According to PET-OMAD-S (machine-learned potential), AsIK4 [I4/mmm] has a heat of formation of -0.61 eV atom⁻¹.

At the vdW-DF level, Al2SSe [P-6m2] shows a heat of formation of -1.01 eV atom⁻¹.

At the r²SCAN+rVV10 level, Mo3Se8W [Imm2] (remark: doubtful: it includes the strain energy of another functional's geometry) shows a heat of formation of -0.71 eV atom⁻¹.

At the PBE level, In3Lu2Zn3 [Pmm2] shows a heat of formation of -0.28 eV atom⁻¹.

At the TPSS level, Nb3Sn2Ta3 [Pmm2] (remark: doubtful: it includes the strain energy of another functional's geometry) shows a heat of formation of -0.14 eV atom⁻¹.

At the PBEsol level, Ba2CaO9Zr3 [P-3m1] shows a heat of formation of -3.31 eV atom⁻¹.

At the PBEsol level, MoP4Ta2W [Pmm2] shows a heat of formation of -0.81 eV atom⁻¹.

According to LAK, Al3As7Ga4 [R3m] (ordered, space group R3m, 43% unlike pairs) (remark: doubtful: it includes the strain energy of another functional's geometry) has a heat of formation of -0.52 eV atom⁻¹.

According to PET-OMAD-S (machine-learned potential), AlGaNSb [P-6m2] has a heat of formation of 0.73 eV atom⁻¹.

At the MACE-MPA-0 (machine-learned potential) level, Ir2NiSi6 [Immm] shows a heat of formation of -0.47 eV atom⁻¹.

According to LDA, TiRuO3 [R3c] has a heat of formation of -2.42 eV atom⁻¹.

At the PBE level, AsBPSb [R3m] (remark: doubtful: it includes the strain energy of another functional's geometry) shows a heat of formation of 0.25 eV atom⁻¹.

At the SevenNet-l3i5 (machine-learned potential) level, LiNa2NbO4 [P-6m2] shows a heat of formation of -1.78 eV atom⁻¹.

At the PBEsol level, S5SbTa [I4mm] shows a heat of formation of -0.16 eV atom⁻¹.

At the r2SCAN level, dolomite C2CaMgO6 [R-3] shows a heat of formation of -2.36 eV atom⁻¹. In experiments on it, the formation enthalpy is -2.411 eV/atom (dolomite, 298 K).

At the PBE level, a sheet of TaWTe4 shows a heat of formation of -0.23 eV atom⁻¹.